PBE+U predicts that Ba2VPtO6 (Fm-3m, cubic) has a largest local magnetic moment (spin contribution) of 0.390 μ_B. AM05 gives AlCd2 (I4/mmm, tetragonal) (with the lattice vectors of AlAu2) (remark: doubtful) a mean magnitude of the group velocity on the Fermi surface of 12.92 10⁵ m/s. PBE predicts that Ho10MnIn3 (P63/mmc, hexagonal) has a cell volume per atom of 28 Å³/atom. PBEsol predicts that LuAlGa2O6 (Cm, monoclinic) (remark: doubtful) has a hole eff. mass (directional harmonic avg.) of 0.875 m_0. PBE+D3(BJ) gives WMoS4 (Cm, monoclinic) a hole eff. mass (directional harmonic avg.) of 0.663 m_0. LDA predicts that LaAu2In (Fm-3m, cubic) (with the lattice vectors of TbAu2In) has a computed E_gap of 0.0 eV. PBEsol gives Si2N2O (Cmc21) (+3% biaxial strain in the (001) plane) (remark: doubtful) an E_strain of 23.44 meV/atom. PBEsol predicts that GaAlP2 (Pmn21, orthorhombic) ((001) plane strained biaxially by +3%) has an a-axis lattice constant of 3.974 Å, a length of lattice vector b of 7.946 Å, a lattice parameter c of 5.289 Å, a density of 3.155 g/cm3, an average distance from each atom to its closest neighbor of 2.382 Å and a shortest Al–neighbor distance in the first coordination shell of 2.387 Å. HSE06 predicts that KMnI3 (P63/mmc, hexagonal) has a magnetization M of 0.0 μB per atom. r2SCAN predicts that CoNi2Cu (P-6m2) has a magnetization M of 0.8 μB per atom. LDA gives YSn2Pb (P4/mmm, tetragonal) a D(E) averaged from about 0.2 eV below to about 0.2 eV above E_F of 0.528 states/eV per atom, an arithmetic mean of the Voigt and Reuss shear moduli of 18.55 GPa, an E_Hill of 50.90 GPa, an elastic constant C11 of 76.39 GPa, an elastic constant C12 of 61.52 GPa and an elastic constant C13 of 59.81 GPa. LDA predicts that Cd2ZnSTe2 (Imm2) (-2% biaxial strain in the (001) plane) has an E_strain of 4.169 meV/atom and an average in-plane stress (tensile positive) of -1.183 GPa.